We ran r2SCAN+rVV10 on C12H6CdF2N2O4 [C2/c] (remark: elastically unstable) and found that its ρ_calc is 2.35 g/cm³. We ran DFT (r2SCAN) on Ba4 Ir1 [I41/amd] and found that its ρ_calc is 5.13 g/cm³. When Sr2SiO4 [P21/m] is calculated with DFT (r2SCAN), the ρ_calc is 4.43 g/cm³. In the lab, Sr2SiO4 (phase not stated) shows a density of 4.5 g/cm³. We ran r2SCAN+rVV10 on Ba3 O7 Ta2 [Cmmm] (remark: elastically unstable) and found that its ρ_calc is 6.70 g/cm³. When Ga3 Y5 [C2/m] is calculated with DFT (r2SCAN), the ρ_calc is 5.17 g/cm³. We ran DFT (r2SCAN) on La2NbO5 [Pnma] and found that its ρ_calc is 5.86 g/cm³. When Ge1 P1 Te1 [Pnna] is calculated with r2SCAN+rVV10, the ρ_calc is 4.43 g/cm³. We ran DFT (r2SCAN) on B1 Ga3 N4 [Cm] and found that its ρ_calc is 5.77 g/cm³.